Computed values

When the etch step (*Si)3SiCl + H2O(g) → (*Si)2SiCl(OH) + *SiH (H2O breaking the Si-Si back bond) on (111) surface of silicon with every outermost atom terminated by a single chlorine atom (1.15 nm² supercell) is calculated with r²SCAN+rVV10 (remark: not checked against measurements), the adsorption energy E_ads before reaction (negative = exothermic) is -0.14 eV and the energy of reaction (infinitely separated reactants to product) is 0.40 eV. We ran HSE06-D3(BJ)//r²SCAN+rVV10 with a ωB97M-V cluster correction on the reaction GeH3Cl(g) → GeH3* + Cl* (dissociative adsorption) at two bonded surface atoms (bare Ge and bare Ge) on otherwise H-covered Ge(110) (1.36 nm² cell) (remark: not checked against measurements) and found that its E_ads before reaction (negative = bound) is -0.57 eV and its E_rxn (product vs. separated reactants) is -2.12 eV. We ran rev-vdW-DF2//r²SCAN+rVV10 on the reaction O-SiMe(NMe2)2* + NH3 → O-SiMe(NH2)(NMe2)* + HNMe2 (co-reactant's ligand exchange; following O-H* + SiMe(NMe2)3 → O-SiMe(NMe2)2* + HNMe2; the grafted Si is bonded to one O of the surface) on α-cristobalite SiO2(101) with 4.9 single silanols per nm² (1.63 nm² cell) (remark: not checked against measurements) and found that its adsorption energy E_ads of the reactant (negative = exothermic) is -0.63 eV, its reaction energy from separated reactants to separated products is 0.04 eV, its reaction energy ΔE at the best site sampled, with reactants and products at infinite separation is -0.04 eV, its relative energy of the adsorbed product state before desorption (separated reactants = 0) is -0.35 eV and its gaseous product desorption energy is 0.39 eV. We ran HSE06-D3(BJ)//r²SCAN+rVV10 on the reaction N-H* + B(OMe)3 → N-B(OMe)2* + MeOH (first ligand exchange) on β-Si3N4(0001) with 6.0 NH2 and 6.0 NH per nm² (1.50 nm² cell) (remark: not checked against measurements) and found that its adsorption energy E_ads of the reactant (negative = exothermic) is -0.57 eV, its reaction energy from separated reactants to separated products is -0.06 eV, its relative energy of the adsorbed product state before desorption (separated reactants = 0) is -0.27 eV and its gaseous product desorption energy is 0.22 eV. When the reaction AlMe3 → AlMe2* + Me* (dissociative adsorption) on bare Cu2O(111) (1.24 nm² surface cell) is calculated with HSE06-D3(BJ)//r²SCAN+rVV10 (remark: not checked against measurements; includes a rearrangement of the surface; the reference surface relaxed to a lower form), the adsorption energy E_ads of the reactant (negative = exothermic) is -2.68 eV. We ran r²SCAN+rVV10 on the reaction N2H4 → NHNH2* + H* (dissociative adsorption) on clean palladium (111) surface (surface cell area 1.05 nm²) (remark: not checked against measurements; r2SCAN+rVV10's magnetism here may be an artefact) and found that its E_ads before reaction (negative = bound) is -1.32 eV and its E_rxn (product vs. separated reactants) is -1.31 eV. We ran RPBE//r²SCAN+rVV10 on the reaction GaCH3(g) + NH2* → NH(GaH(CH3))* (insertion in a surface bond) at a surface In atom on otherwise H-covered InN(0001) (H on three top atoms in four, a neighbouring In bears H, 1.30 nm² cell) (remark: not checked against measurements; its electronic state is in doubt; the path was followed in a higher electronic state; the surface has already gained unpaired spins; the surface rearranged as it relaxed) and found that its E_ads before reaction (negative = bound) is -1.69 eV. When the reaction AlCl3(g) → AlCl2* + Cl* (dissociative adsorption; AlCl2 goes to the N atom and Cl to the Al atom) at two top atoms that face each other across a trough (bare Al and bare N) on bare (10-10) face of AlN (1.23 nm² surface cell) is calculated with r²SCAN+rVV10 (remark: not checked against measurements), the adsorption energy E_ads of the reactant (negative = exothermic) is -4.31 eV and the energy change on forming the product from the separated reactants is -4.13 eV. When the reaction Si2H6(g) → SiH3* + SiH3* (dissociative adsorption; SiH3 goes to the Ga atom and SiH3 to the As atom) at two bonded surface atoms (bare Ga and bare As) on clean GaAs(110) (1.35 nm² cell) is calculated with RPBE//r²SCAN+rVV10 (remark: not checked against measurements), the E_ads before reaction (negative = bound) is 0.18 eV and the E_rxn (product vs. separated reactants) is -0.06 eV. We ran r²SCAN+rVV10 on the reaction Bi(CH3)3(g) → Bi(CH3)2* + CH3* (dissociative adsorption; Bi(CH3)2 goes to the As atom and CH3 to the In atom) at two bonded surface atoms (bare In and bare As) on InAs(110) clean surface (surface cell area 1.57 nm²) (remark: not checked against measurements) and found that its E_ads before reaction (negative = bound) is -0.84 eV and its E_rxn (product vs. separated reactants) is -1.22 eV. We ran HSE06-D3(BJ)//r²SCAN+rVV10 on the etch step (*Ge)(*Si)(*SiCl)GeCl + Cl(g) → (*Si)(*SiCl)GeCl2 + *Ge• (Cl• breaking the Ge-Ge back bond) on (100)-(2×1) Si0.5Ge0.5 with one Cl on each dimer atom (at a site where one Ge atom starts bonded to Cl at 2.16, Si at 2.41, Si at 2.47, Ge at 2.44 Å, 1.22 nm² cell) (remark: not checked against measurements; one random arrangement of the alloy; without the halogen atom's spin-orbit coupling) and found that its E_ads before reaction (negative = bound) is -0.24 eV. We ran RPBE//r²SCAN+rVV10 on the reaction N2H4(g) + C2H5* → N2H3* + C2H6(g) (exchange with a surface group; the molecule's H atom bonds to the surface group's C atom, and the rest of the molecule stays on the surface) at a surface Ga atom on H-terminated GaN(0001) apart from the reaction site (H-covered to 0.75 monolayer, next to an H-covered Ga, 1.05 nm² periodic surface cell) (remark: not checked against measurements) and found that its E_ads before reaction (negative = bound) is -1.00 eV, its reaction energy from separated reactants to separated products is -0.75 eV, its energy change from separated reactants to products still adsorbed on the surface is -0.17 eV and its product desorption energy is -0.57 eV.